First-principles data

1. N vacancy close to the SiO2/GaN interface for the two polar orientations of GaN, 3.2 Å deep in GaN from interface 2, the N-polar (000-1) face of GaN in contact with SiO2, 4-fold Ga coordinated: DFT-HSE06 (remark: one site in one model; a metastable level; this method missed its lab check) vertical transition level relative to the valence band maximum of GaN, q = 0 → -1 3.73 eV, E_relax after vertical transition (0 → -1) 0.82 eV, vertical transition level relative to the valence band maximum of GaN, q = -1 → 0 2.08 eV, E_relax after vertical transition (-1 → 0) 0.83 eV, ΔQ = (Σ mi ΔR_i²)^½ between charge states 0 and -1 3.8 amu^½ Å